| Formula | Case | Functional | Remark | Hirshfeld moment of Sr [μB] | Net spin moment [μB] |
|---|---|---|---|---|---|
| single Sr atom on S-deficient freestanding monolayer 1T-ZrS2, with a closest pair of S atoms removed from the top and bottom surfaces | where the adatom comes to rest | r2SCAN+rVV10 | the spin state depends on the k-mesh | 0.00 | 0.0 |